C3 Co1 N1 P2 Sr3 (Pm, #6) | SCAN0 | theoretical E$_g$ (direct): 1.754 eV
antiperovskite Sr$_3$SnO (Pm$\bar{3}$m, #221), shear strain of +1.5% between the [110] and [001] directions | r²SCAN (remark: doubtful: the gap is so narrow that the bands may be crossed or inverted) | theoretical E$_g$ (direct): 0.031 eV